Calculated properties

zinc-blende GaP [F-43m], Hg on Ga's site, charge 0, spin 1/2, about Cs symmetry, nucleus: Hg with 4 P at 2.47 to 2.54 Å, part of the defect, 2.54 Å from the atom with the most spin by DD-PBE0 on HSE06 geometries (remark: probably depends on the cell's size; sensitive to the k-mesh; the isotropic part lacks core polarization) => isotropic hyperfine constant a_iso of mercury-199 -259 MHz, anisotropic ¹⁹⁹Hg hyperfine constant b (A∥ = a + 2b) 51.9 MHz
diamond-cubic Ge [Fd-3m], Hg substitutional, at the measured lattice, charge 0, spin 1, about C3v symmetry, nucleus: Hg with 4 Ge at 2.50 to 2.57 Å, part of the defect and with the most spin by HSE06 hybrid DFT (remark: the ground state is unsure; probably depends on the cell's size; sensitive to the k-mesh; rough, as it's sensitive to the k-mesh; the isotropic part lacks core polarization) => isotropic hyperfine constant a_iso of mercury-199 -360 MHz, anisotropic ¹⁹⁹Hg hyperfine constant b (A∥ = a + 2b) -59.0 MHz